Calculated properties

Formula	Case	Functional	Remark	Smallest bond length between Ru of the adsorbate and Si of the surface [Å]	Shortest bond from adsorbate Ru to surface Ru [Å]
atomic Ru adsorbed on Ru/Si-terminated CsCl-type RuSi(110) precovered with 4.1 F per nm²	A = 0.97 nm²	rev-vdW-DF2	the surface itself rearranges	2.27	2.46